{"compound": "Si0.5Ge0.5(100)-(2×1) with one H per dimer atom", "system": "etch step (*Ge)2(*SiH)GeF + HF(g) → (*Ge)(*SiH)GeF2 + *GeH (HF breaking the Ge-Ge back bond), 1.22 nm^2 surface supercell", "method": "r²SCAN+rVV10", "remark": "one random arrangement of the alloy", "Ge-F separation at the saddle point (bond formed in the reaction) [angstrom]": 2.01, "Ge-H separation at the saddle point (bond formed in the reaction) [angstrom]": 1.89, "F-H separation at the saddle point (bond broken in the reaction) [angstrom]": 1.11, "Ge-Ge interatomic distance at the saddle point, a bond the reaction breaks [angstrom]": 3.03, "lower bound on the imaginary frequency of the transition state [1/cm]": 520}
{"compound": "H-terminated Ge(110) (one H per surface Ge atom)", "system": "etch step (*Ge)(*GeH)2GeH + HF(g) + HF(g) → (*Ge)(*GeH)2GeF + HF(g) + H2(g) (HF replacing H, with a second HF as the proton's relay), supercell cross-section 1.36 nm²", "method": "r²SCAN+rVV10", "Ge-F distance at the transition state (a bond that the reaction forms) [Å]": 2.19, "F-H distance at the transition state (a bond that the reaction forms) [Å]": 1.12, "H-H distance at the transition state (a bond that the reaction forms) [Å]": 0.87, "F-H distance at the transition state (a bond that the reaction breaks, shorter of two) [Å]": 1.16, "F-H distance at the transition state (a bond that the reaction breaks, longer of two) [Å]": 1.36, "scissile Ge–H bond length in the transition structure [angstrom]": 1.86}